formula  case  method  remark  film energy relative to the wurtzite-type film [meV per formula unit]
Sc-doped layered hexagonal GaN (8.33% of cation sites, layers held flat)  εxx = εyy = +2% referred to the wurtzite phase's (0001) plane, one SQS realization, Ga44Sc4N48  DFT (r2SCAN)  not checked against measurements  415.7
Ga-doped layered hexagonal Al0.67Sc0.33N (16.7% of cation sites, layers held flat)  εxx = εyy = -1% referred to the wurtzite phase's (0001) plane, one SQS realization, Al24Sc16Ga8N48  HSE06 on r²SCAN+rVV10 geometries  not checked against measurements  335.2
Sc-doped layered hexagonal AlN (25% of cation sites, layers held flat)  εxx = εyy = +2% referred to the wurtzite phase's (0001) plane, one SQS realization, Al36Sc12N48  DFT (LDA)  not checked against measurements  111.7
layered hexagonal (held flat) Al0.75Sc0.25N with La on 8.33% of the cation sites  clamped to the wurtzite phase's (0001) plane at -2% biaxial strain, one quasi-random Al32Sc12La4N48 cell  r²SCAN+rVV10  not checked against measurements  474.7